Q: What does DFT-PBEsol give for BaAl2S4 [I422] (remark: doubtful)?
A: The hole mass (harmonic mean over directions) is 1.755 m_e.